DFT results

Pm-3m Ca3BiN(110) on Pmc21 ScAlN2(010) [wurtzite (10-10)], fit 2 by r²SCAN+rVV10 with HSE06 band edges → valence band offset of Ca₃BiN with respect to ScAlN₂ 2.56 eV, conduction band offset of Ca₃BiN with respect to ScAlN₂ -0.937 eV
cubic LaAlO₃(110) on PtO₂(010), fit 2 by r²SCAN+rVV10 with HSE06 band edges → valence band offset of LaAlO₃ with respect to PtO₂ -1.40 eV, conduction band offset of LaAlO₃ with respect to PtO₂ 1.35 eV
P63/mmc MoSe2(0001) on I4/mmm Ba2SnO4(001) by r²SCAN+rVV10 with HSE06 band edges → valence band offset of MoSe₂ with respect to Ba₂SnO₄ 0.109 eV, conduction band offset of MoSe₂ with respect to Ba₂SnO₄ -2.91 eV
cubic C(110) on Cu₂HgSiTe₄(110) by r²SCAN+rVV10 with HSE06 band edges → valence band offset of C with respect to Cu₂HgSiTe₄ -1.13 eV, conduction band offset of C with respect to Cu₂HgSiTe₄ 3.48 eV
NaYS₂(0001) on hexagonal MoTe₂(0001) by r²SCAN+rVV10 with HSE06 band edges → valence band offset of NaYS₂ with respect to MoTe₂ 0.345 eV, conduction band offset of NaYS₂ with respect to MoTe₂ 2.32 eV
cubic ZnS(110) on HgF₂(110) by r²SCAN+rVV10 with HSE06 band edges → valence band offset of ZnS with respect to HgF₂ 2.14 eV, conduction band offset of ZnS with respect to HgF₂ 3.06 eV
InSb(110) on La₂SiO₅(010) by r²SCAN+rVV10 with HSE06 band edges → valence band offset of InSb with respect to La₂SiO₅ 3.66 eV, conduction band offset of InSb with respect to La₂SiO₅ -2.50 eV
R-3m NaLuS2(0001) on Cmc21 Ag2GeS3(010) by r²SCAN+rVV10 with HSE06 band edges → valence band offset of NaLuS₂ with respect to Ag₂GeS₃ -0.524 eV, conduction band offset of NaLuS₂ with respect to Ag₂GeS₃ 1.10 eV